Simulation summary

compound & symmetry & case & method & ⁶⁹Ga quadrupole coupling constant [MHz] & net spin within the atom's Voronoi cell [electrons] \\
\hline
wurtzite GaN & P63mc & Mg on Ga's site next to Mn on Ga's site, charge +1, spin 1, about Cs symmetry, nucleus: Ga with 4 N at 1.93 to 2.02 Å, 3.2 Å from the atom with the most spin, mean of 2 alike & DD-PBE0 on HSE06 geometries & 26.9 & 0.010 \\